Simulation summary

Crystal & Space group & Theory & Bulk modulus [GPa] \\
\hline
NiPd$_4$Ti$_5$ & #123 & r²SCAN & 162 \\